DFT results

| crystal | system | theory | remark | result |
|---|---|---|---|---|
| amorphous In-Ga oxide (In:Ga = 1:2) | Ga atom (neighbours O at 1.88, 1.94, 2.11 and 2.12 Å; nearest metal Ga at 2.87 Å; 1.88 Å from the defect) with the most spin in its sphere at an O vacancy (charge +1; the missing O was bonded to 2 In and 1 Ga; nearest metals Ga at 1.9 Å, In at 2.7 Å, Ga at 3.0 Å, Ga at 3.2 Å and In at 3.2 Å) | DFT (r2SCAN) | a learned potential made the glass; it may ionize in a larger cell; this form is never the stable one in HSE06 | l = 0 component of the spin population in the atom's PAW augmentation sphere 0.194 electrons; p-electron spin moment of the atom within its PAW sphere 0.116 electrons; net spin of d character in the atom's projector augmented-wave sphere -0.003 electrons |
| noncentrosymmetric orthorhombic Pca2₁ polymorph of HfO2 | (001) film at 0% biaxial strain, uniform polarization reversal with oxygen crossing the cation planes, through Pbcm | r²SCAN+rVV10 | not checked against measurements | polarization reversal barrier 169.9 meV per formula unit; ferroelectric polarization Ps along c, half of the total reversal 2P_s 68.1 μC cm⁻² |
| SiH3 adsorbed on hydroxylated m-ZrO2(-111), 4.5 bridging OH nm⁻² | coverage 0.75 per nm², intact | RPBE-D3//r²SCAN+rVV10 | not checked against measurements; a bond of the surface opens | adsorption energy (negative if bound) -1.19 eV |
| gas-phase negative ion formation via e⁻ + RuOCl3 → RuCl3 + O⁻ | - | ωB97M-V//ωB97X-D3(BJ) | not checked against measurements; unsure, as CCSD(T) disagrees | thermochemical threshold at 0 K 2.43 eV |